First-principles data

At the r2SCAN level, TaAl3 (space group I4/mmm) (D022 structure, in shear on (001) along [010], other stresses relaxed) (remark: not checked against measurements; in r2SCAN an instability sets in before the peak) shows an engineering shear strain at the peak stress of 30 %.

At the RPBE level, NiGe (space group Pnma) (MnP-type structure, axes b < a < c, in shear on (010) along [100], other stresses relaxed) (remark: not checked against measurements) shows an engineering shear strain at the peak stress of 17.5 %.

At the PBEsol level, iridium monosilicide (IrSi) (space group Pnma) (MnP-type, b < a < c, (001)[010] shear, all other stress components relaxed) (remark: not checked against measurements) shows an engineering shear strain at the peak stress of 12.1 %.